* Co/Si-terminated CoSi₂(110) with P in a subsurface interstitial position, areal phosphorus concentration 1.2 nm⁻², lowest-energy configuration with the atom in the first 2.15 Å below the surface: RPBE on rescaled rev-vdW-DF2 geometries (remark: the same calculation in rev-vdW-DF2 missed its lab check on pure metals) formation energy of absorbed P from gas-phase PH₃ with 3/2 H₂(g) as by-product (negative means exothermic) 2.61 eV, relative energy (on-surface phosphorus taken as zero) 3.29 eV
* C in a subsurface interstitial site of stepped Ru(101̄5), 1.0 × 10¹⁴ C atoms/cm², most stable position in the 2.15–4.3 Å depth range: r2SCAN+rVV10 on rescaled rev-vdW-DF2 geometries (remark: the same calculation in rev-vdW-DF2 missed its lab check on pure metals) carbon absorption energy from CH₄ gas with release of 2 H₂ to the gas phase (positive = endothermic) 2.88 eV, relative energy (on-surface carbon taken as zero) 1.75 eV